First-principles data

transition-state theory on RPBE//r2SCAN+rVV10 gives the etch step F2(g) → F (on a further Ge) + F (on a further Si), with the surface's Ge-Si parted (the first reaction of F2 near the Si-Ge back bond of (*Ge)SiF3; once the site has reacted with 2 F2) on Si0.5Ge0.5(100)-(2×1), with one F on each dimer atom (at a site where one Ge atom starts bonded to Si at 2.36, Ge at 2.43, Ge at 2.44, Ge at 2.45 Å, 1.22 nm² cell) (remark: r2SCAN+rVV10 missed its lab check on barriers; another bond may react more easily; one random arrangement of the alloy; the saddle may be that of another motion) a lg(r/s⁻¹) per free surface site at 25 °C, starting from the gas at a pressure of 1 Torr of -2.6, a lg(r/s⁻¹) per free surface site at 250 °C, starting from the gas at a pressure of 1 Torr of 0.0 and a lg(r/s⁻¹) per free surface site at 600 °C, starting from the gas at a pressure of 1 Torr of 1.5. transition-state theory on HSE06-D3(BJ)//r2SCAN+rVV10 gives the etch step (*Si)2(*SiH)SiF + HF(g) → (*Si)(*SiH)SiF2 + *SiH (HF breaking the Si-Si back bond; biaxially strained by -2%) on dimerized Si(100)-(2×1) with one terminal Si-H bond per dimer atom (periodic slab with a lateral area of 1.14 nm²) (remark: r2SCAN+rVV10 missed its lab check on barriers) a log10 of the rate of passage through the TS in s⁻¹ per free site from the gas-phase reactant at 1 Torr and 25 °C of -19.8, a log10 of the rate of passage through the TS in s⁻¹ per free site from the gas-phase reactant at 1 Torr and 250 °C of -10.0, a log10 of the rate of passage through the TS in s⁻¹ per free site from the gas-phase reactant at 1 Torr and 600 °C of -4.6, a log10 of the forward rate constant (s⁻¹) at 25 °C, starting from the adsorbed reactant of -14.8, a log10 of the forward rate constant (s⁻¹) at 250 °C, starting from the adsorbed reactant of -3.1 and a log10 of the forward rate constant (s⁻¹) at 600 °C, starting from the adsorbed reactant of 3.2. transition-state theory on r2SCAN+rVV10 gives the etch step (*O)3SiF + HF(g) → (*O)2SiF2 + *OH (HF breaking the Si-O back bond, with a neighbouring group of the surface as the proton's relay) on amorphous SiO₂ (4.1 OH/nm²) (one Si at the site coordinated before the step to F at 1.58 Å and O at 1.60, 1.61 and 1.63 Å, 1.45 nm² simulation cell) (remark: this method missed its lab check on barriers; one patch of a glass that a learned potential made; one site of one small amorphous model; the reference surface relaxed to a lower form; the surface is metastable, as it has a lower form) a lg(r/s⁻¹) per free surface site at 250 °C, starting from the gas at a pressure of 1 Torr of 0.1, a lg(r/s⁻¹) per free surface site at 600 °C, starting from the gas at a pressure of 1 Torr of 0.8, a base-10 logarithm of the forward rate constant in s⁻¹ at 25 °C, with the adsorbed state as the initial state of -1.4, a base-10 logarithm of the forward rate constant in s⁻¹ at 250 °C, with the adsorbed state as the initial state of 4.4 and a base-10 logarithm of the forward rate constant in s⁻¹ at 600 °C, with the adsorbed state as the initial state of 7.5. transition-state theory on rev-vdW-DF2//r2SCAN+rVV10 gives the reaction Sb(CH3)3(g) → Sb(CH3)2* + CH3* (dissociative adsorption; Sb(CH3)2 goes to the In atom and CH3 to the P atom) at the two atoms of one dimer (bare In and bare P) on bare InP (001) slab with a mixed-dimer 2×4 reconstruction (2.77 nm² slab cell) (remark: r2SCAN+rVV10 missed its lab check on barriers) a log rate (base 10, s⁻¹ per free site) with the gas at 1 Torr as the initial state, at 400 °C of -10.6, a log rate (base 10, s⁻¹ per free site) with the gas at 1 Torr as the initial state, at 550 °C of -8.3, a log rate (base 10, s⁻¹ per free site) with the gas at 1 Torr as the initial state, at 700 °C of -6.7, a base-10 logarithm of the rate constant (s⁻¹) at 400 °C, with the adsorbed state as the initial state of -3.6, a base-10 logarithm of the rate constant (s⁻¹) at 550 °C, with the adsorbed state as the initial state of -0.6 and a base-10 logarithm of the rate constant (s⁻¹) at 700 °C, with the adsorbed state as the initial state of 1.5. transition-state theory on RPBE//r2SCAN+rVV10 predicts that the reaction Ge2H6(g) → Ge2H5* + H* (dissociative adsorption) at neighbouring atoms of two dimers in one row (bare Ge and bare Ge) on adsorbate-free Ge(001)-(2×1) (2.56 nm² slab cell) (remark: r2SCAN+rVV10 missed its lab check on barriers) has a log rate (base 10, s⁻¹ per free site) with the gas at 1 Torr as the initial state, at 300 °C of -5.1, a log rate (base 10, s⁻¹ per free site) with the gas at 1 Torr as the initial state, at 400 °C of -4.2 and a log rate (base 10, s⁻¹ per free site) with the gas at 1 Torr as the initial state, at 500 °C of -3.5.